Computed values

| Crystal | Symmetry | System | Method | Remark | Result | experiment |
|---|---|---|---|---|---|---|
| trigonal ZnHg2Sb2 | P3m1, No. 156 | biaxially strained by -0.5% in the (0001) plane | DFT-r2SCAN | - | density of states within about 0.2 eV of the Fermi level 0.403 states/eV per atom; energy relative to the unstrained cell 0.402 meV/atom; mean in-plane stress, positive in tension -0.417 GPa | - |
| hexagonal TaTi2C | P6_3/mmc, No. 194 | at 15 GPa | DFT-r2SCAN | - | density of states within about 0.2 eV of the Fermi level 0.786 states/eV per atom | - |
| rhombohedral MnTi3S6 | R-3, No. 148 | - | DFT-PBEsol | - | density of states within about 0.2 eV of the Fermi level 0.443 states/eV per atom; spin polarisation near the Fermi level -22.68 %; largest spin moment on one atom 2.810 μB | - |
| Sr2FeTaO6 | P4/mmm | - | rev-vdW-DF2+U | - | density of states within about 0.2 eV of the Fermi level 0.033 states/eV per atom; spin polarisation near the Fermi level -5.17 %; largest spin moment on one atom 4.295 μB | - |
| trigonal NiCo2 | P-3m1, No. 164 | cell parameters taken from Co2Pt | DFT-PBEsol | - | density of states within about 0.2 eV of the Fermi level 1.204 states/eV per atom; mean Fermi velocity 2.767 10⁵ m/s; spin polarisation near the Fermi level -72.56 %; largest spin moment on one atom 1.752 μB | - |
| tetragonal InNi2Cu | I-4m2, No. 119 | cell parameters taken from PtNi2In | rMS-RPBEl | - | density of states within about 0.2 eV of the Fermi level 0.648 states/eV per atom; mean Fermi velocity 4.468 10⁵ m/s; largest spin moment on one atom 0.000 μB | - |
| hexagonal BiAuCa | P6_3mc, No. 186 | - | MS-PBEl | - | density of states within about 0.2 eV of the Fermi level 0.130 states/eV per atom | - |
| L12 Pd3Ti | - | -1.2% strain applied along the [111] axis | WC+SOC | - | density of states within about 0.2 eV of the Fermi level 0.602 states/eV per atom; mean Fermi velocity 1.984 10⁵ m/s | - |
| rhombohedral Ti2MgC | R3m, No. 160 | - | PBEsol+SOC | - | density of states within about 0.2 eV of the Fermi level 0.714 states/eV per atom | - |
| monoclinic Cu2SrF6 | C2/m, No. 12 | - | BEEF-vdW | - | density of states within about 0.2 eV of the Fermi level 0.330 states/eV per atom | - |
| tetragonal Al3CuCo2 | P4/mmm, No. 123 | biaxially strained by +1.5% in the (100) plane | r2SCAN+rVV10 | - | density of states within about 0.2 eV of the Fermi level 0.383 states/eV per atom; energy relative to the unstrained cell 4.780 meV/atom; mean in-plane stress, positive in tension 4.330 GPa | - |
| YHf2Al4 | I4/mmm | - | HSE12s | - | density of states within about 0.2 eV of the Fermi level 0.568 states/eV per atom | - |
| tetragonal NbYGe | I4/mmm, No. 139 | - | DFT-r2SCAN | - | density of states within about 0.2 eV of the Fermi level 1.008 states/eV per atom | - |
| Pd2Se3 | R-3m | at 1 GPa | DFT-r2SCAN | - | density of states within about 0.2 eV of the Fermi level 0.516 states/eV per atom | - |
| rhombohedral Mo3Nb3SiGe | R3, No. 146 | - | r2SCAN+rVV10 | - | density of states within about 0.2 eV of the Fermi level 0.359 states/eV per atom | - |
| cubic In7Te | Fm-3m, No. 225 | -0.75% strain applied along the [110] axis | r2SCAN+SOC | doubtful: the k-mesh, or the interpolation on it, may be too coarse | density of states within about 0.2 eV of the Fermi level 0.356 states/eV per atom | - |
| tetragonal ordered HgSn0.5Si0.5As2 | I-42m, No. 121 | - | WC | - | density of states within about 0.2 eV of the Fermi level 0.144 states/eV per atom | - |
| rhombohedral VReS4 | R3m, No. 160 | - | r2SCAN+D3(BJ) | - | density of states within about 0.2 eV of the Fermi level 0.842 states/eV per atom | - |
| monoclinic ordered Hf0.5Zr0.5Se2 | P2/m, No. 10 | cell parameters taken from ZrTiSe4 | rev-vdW-DF2 | - | density of states within about 0.2 eV of the Fermi level 0.108 states/eV per atom | - |
| hexagonal hafnium ditelluride | P6_3mc, No. 186 | - | vdW-DF3-opt2 | - | density of states within about 0.2 eV of the Fermi level 0.294 states/eV per atom | - |
| tetragonal Sn2Zn2Y | P4/nmm, No. 129 | - | DFT-HSE06 | - | density of states within about 0.2 eV of the Fermi level 0.382 states/eV per atom | - |
| L12 Pt3V | - | biaxially strained by +1% in the (001) plane | DFT-PBEsol | - | density of states within about 0.2 eV of the Fermi level 1.087 states/eV per atom; spin polarisation near the Fermi level 74.20 %; largest spin moment on one atom 1.397 μB; energy relative to the unstrained cell 3.308 meV/atom; mean in-plane stress, positive in tension 3.670 GPa | unstrained Pt3V (phase not stated): ordered moment = 1 μB (for V, 1.7 K, atomically ordered) |
| tetragonal CrW2V5 | I4/mmm, No. 139 | - | DFT-PBEsol | - | density of states within about 0.2 eV of the Fermi level 1.101 states/eV per atom | - |
| monoclinic Ta2W2C3 | C2/m, No. 12 | - | r2SCAN+rVV10 | - | density of states within about 0.2 eV of the Fermi level 0.301 states/eV per atom | - |